Computed values

Co on the Al site at the Σ11 (113)[1-10] symmetric tilt grain boundary in L1_2 Al3Sc, area per solute atom of 1.11 nm² by DFT (r2SCAN) (remark: not checked against measurements) → minimum segregation energy over all sites, relative to a substitutional site in bulk Al3Sc (negative if bound) 0.12 eV